## YMgB (space group Cmcm, No. 63)
DFT-r2SCAN results
unscreened free-carrier plasma energy ħω_p: 4.62 eV
minimum Drude plasma frequency over polarization directions: 3.69 eV
lowest plasmon excitation energy: 14.18 eV
−ε1/ε2 at 633 nm: 0.52
opaque-surface solar absorptance α_sol: 37 %
luminous transmittance of a 10 nm thick film: 29 %

## Mg2HfTaN4 (space group P2/m, No. 10)
DFT-r2SCAN results
unscreened free-carrier plasma energy ħω_p: 4.28 eV
minimum Drude plasma frequency over polarization directions: 3.05 eV
lowest plasmon excitation energy: 1.88 eV
width of the transparency window above the plasmon: 1.17 eV
opaque-surface solar absorptance α_sol: 60 %
luminous transmittance of a 10 nm thick film: 93 %

## Cu2HfIn (space group Fm-3m, No. 225)
DFT-r2SCAN results
unscreened free-carrier plasma energy ħω_p: 5.58 eV
lowest plasmon excitation energy: 13.82 eV
interband threshold energy Eib: 0.42 eV
−ε1/ε2 at 633 nm: 0.02
opaque-surface solar absorptance α_sol: 48 %
luminous transmittance of a 10 nm thick film: 32 %

## TaAl2 (space group Cmcm, No. 63)
DFT-r2SCAN results
unscreened free-carrier plasma energy ħω_p: 4.45 eV
minimum Drude plasma frequency over polarization directions: 3.61 eV
lowest plasmon excitation energy: 18.20 eV
opaque-surface solar absorptance α_sol: 45 %
luminous transmittance of a 10 nm thick film: 22 %
energy width ΔE of the hyperbolic window: 0.00 eV

## Hf2ZrN (space group Pnna, No. 52)
DFT-r2SCAN results
unscreened free-carrier plasma energy ħω_p: 1.51 eV
minimum Drude plasma frequency over polarization directions: 1.17 eV
lowest plasmon excitation energy: 16.75 eV
opaque-surface solar absorptance α_sol: 47 %
luminous transmittance of a 10 nm thick film: 27 %
energy width ΔE of the hyperbolic window: 0.00 eV

## YScPdZn (space group P4mm, No. 99)
DFT-r2SCAN results
unscreened free-carrier plasma energy ħω_p: 4.43 eV
minimum Drude plasma frequency over polarization directions: 3.94 eV
lowest plasmon excitation energy: 12.30 eV
−ε1/ε2 at 633 nm: 0.55
opaque-surface solar absorptance α_sol: 41 %
luminous transmittance of a 10 nm thick film: 44 %

## ZrRhIrIn (space group I-4m2, No. 119)
DFT-r2SCAN results
unscreened free-carrier plasma energy ħω_p: 4.79 eV
minimum Drude plasma frequency over polarization directions: 1.79 eV
lowest plasmon excitation energy: 13.62 eV
opaque-surface solar absorptance α_sol: 44 %
luminous transmittance of a 10 nm thick film: 20 %
energy width ΔE of the hyperbolic window: 0.95 eV

## CaYCo4 (space group F-43m)
DFT-r2SCAN results
unscreened free-carrier plasma energy ħω_p: 3.48 eV
lowest plasmon excitation energy: 8.53 eV
−ε1/ε2 at 633 nm: 0.44
opaque-surface solar absorptance α_sol: 38 %
luminous transmittance of a 10 nm thick film: 24 %
average interband contribution to Im(ε) in the 800–2500 nm range: 44

## Y2NiPtSi4 (space group Amm2)
DFT-r2SCAN results
unscreened free-carrier plasma energy ħω_p: 4.63 eV
minimum Drude plasma frequency over polarization directions: 3.63 eV
lowest plasmon excitation energy: 17.38 eV
opaque-surface solar absorptance α_sol: 44 %
luminous transmittance of a 10 nm thick film: 29 %
energy width ΔE of the hyperbolic window: 0.00 eV

## Mg5PtIn (space group P4/mmm, No. 123)
DFT-r2SCAN results
unscreened free-carrier plasma energy ħω_p: 6.06 eV
minimum Drude plasma frequency over polarization directions: 5.65 eV
lowest plasmon excitation energy: 11.81 eV
−ε1/ε2 at 633 nm: 0.50
opaque-surface solar absorptance α_sol: 27 %
luminous transmittance of a 10 nm thick film: 22 %

## Ca3LaAu4 (space group Im-3m, No. 229)
DFT-r2SCAN results
unscreened free-carrier plasma energy ħω_p: 5.45 eV
lowest plasmon excitation energy: 2.54 eV
width of the transparency window above the plasmon: 0.00 eV
−ε1/ε2 at 633 nm: 0.99
opaque-surface solar absorptance α_sol: 33 %
luminous transmittance of a 10 nm thick film: 60 %

## simple cubic Bi
r²SCAN+rVV10 results
unscreened free-carrier plasma energy ħω_p: 11.55 eV
lowest plasmon excitation energy: 5.26 eV
−ε1/ε2 at 633 nm: 17
opaque-surface solar absorptance α_sol: 2 %
luminous transmittance of a 10 nm thick film: 28 %
average interband contribution to Im(ε) in the 800–2500 nm range: 2.8

## PdIrSe4 (space group P2/m, No. 10)
r²SCAN+rVV10 results
unscreened free-carrier plasma energy ħω_p: 3.48 eV
minimum Drude plasma frequency over polarization directions: 2.51 eV
lowest plasmon excitation energy: 5.74 eV
−ε1/ε2 at 633 nm: 0.04
opaque-surface solar absorptance α_sol: 44 %
luminous transmittance of a 10 nm thick film: 24 %

## YPt2AlSi (space group P4/nmm, No. 129)
DFT-r2SCAN results
unscreened free-carrier plasma energy ħω_p: 4.93 eV
minimum Drude plasma frequency over polarization directions: 3.99 eV
lowest plasmon excitation energy: 17.43 eV
−ε1/ε2 at 633 nm: 0.64
opaque-surface solar absorptance α_sol: 38 %
luminous transmittance of a 10 nm thick film: 42 %

## Nb4C2SbAs (space group P-6m2, No. 187)
DFT-r2SCAN results
unscreened free-carrier plasma energy ħω_p: 4.51 eV
minimum Drude plasma frequency over polarization directions: 4.44 eV
lowest plasmon excitation energy: 20.82 eV
−ε1/ε2 at 633 nm: 0.11
opaque-surface solar absorptance α_sol: 42 %
luminous transmittance of a 10 nm thick film: 22 %

## Cs2Au3Sb4 (space group Fmmm, No. 69)
r²SCAN+rVV10 results
unscreened free-carrier plasma energy ħω_p: 2.50 eV
minimum Drude plasma frequency over polarization directions: 0.89 eV
lowest plasmon excitation energy: 9.04 eV
opaque-surface solar absorptance α_sol: 61 %
luminous transmittance of a 10 nm thick film: 32 %
energy width ΔE of the hyperbolic window: 0.38 eV

## VCoIr2 (space group P4/mmm)
DFT-r2SCAN results
unscreened free-carrier plasma energy ħω_p: 4.18 eV
−ε1/ε2 at 633 nm: 0.10
opaque-surface solar absorptance α_sol: 31 %
luminous transmittance of a 10 nm thick film: 8 %
energy width ΔE of the hyperbolic window: 0.00 eV
average interband contribution to Im(ε) in the 800–2500 nm range: 71

## HfTaSi (space group I4/mmm, No. 139)
DFT-r2SCAN results
unscreened free-carrier plasma energy ħω_p: 4.43 eV
minimum Drude plasma frequency over polarization directions: 3.86 eV
lowest plasmon excitation energy: 19.46 eV
opaque-surface solar absorptance α_sol: 43 %
luminous transmittance of a 10 nm thick film: 22 %
energy width ΔE of the hyperbolic window: 0.00 eV

## ScMgZr2 (space group Pmm2, No. 25)
DFT-r2SCAN results
unscreened free-carrier plasma energy ħω_p: 2.74 eV
minimum Drude plasma frequency over polarization directions: 1.92 eV
lowest plasmon excitation energy: 14.27 eV
−ε1/ε2 at 633 nm: 0.33
opaque-surface solar absorptance α_sol: 38 %
luminous transmittance of a 10 nm thick film: 24 %

## Zn3Ga (space group I4/mmm, No. 139)
DFT-r2SCAN results
unscreened free-carrier plasma energy ħω_p: 11.59 eV
minimum Drude plasma frequency over polarization directions: 11.49 eV
lowest plasmon excitation energy: 12.98 eV
−ε1/ε2 at 633 nm: 2.5
opaque-surface solar absorptance α_sol: 10 %
luminous transmittance of a 10 nm thick film: 15 %

## Y2Pt2Cu (space group Immm, No. 71)
DFT-r2SCAN results
unscreened free-carrier plasma energy ħω_p: 3.57 eV
minimum Drude plasma frequency over polarization directions: 2.55 eV
lowest plasmon excitation energy: 12.04 eV
−ε1/ε2 at 633 nm: 0.14
opaque-surface solar absorptance α_sol: 43 %
luminous transmittance of a 10 nm thick film: 32 %

## CrCo3Ni4 (space group I4/mmm)
DFT-r2SCAN results
unscreened free-carrier plasma energy ħω_p: 4.20 eV
minimum Drude plasma frequency over polarization directions: 3.63 eV
lowest plasmon excitation energy: 12.03 eV
−ε1/ε2 at 633 nm: 0.37
opaque-surface solar absorptance α_sol: 31 %
luminous transmittance of a 10 nm thick film: 14 %

## HfPdZn2 (space group F-43m, No. 216)
DFT-r2SCAN results
unscreened free-carrier plasma energy ħω_p: 4.25 eV
lowest plasmon excitation energy: 13.94 eV
interband threshold energy Eib: 0.49 eV
−ε1/ε2 at 633 nm: 0.48
opaque-surface solar absorptance α_sol: 45 %
luminous transmittance of a 10 nm thick film: 39 %

## Hf2PdAl8 (space group P4/mmm, No. 123)
DFT-r2SCAN results
unscreened free-carrier plasma energy ħω_p: 4.64 eV
minimum Drude plasma frequency over polarization directions: 3.22 eV
lowest plasmon excitation energy: 16.54 eV
−ε1/ε2 at 633 nm: 0.03
opaque-surface solar absorptance α_sol: 38 %
luminous transmittance of a 10 nm thick film: 24 %